formula  symmetry  method  maximum site-projected spin moment [μ_B]
MnBi$_2$F$_{12}$  I-42d  DFT-r2SCAN  4.550
CaMn$_9$Si$_2$  I4$_1$/amd  DFT-PBE  2.290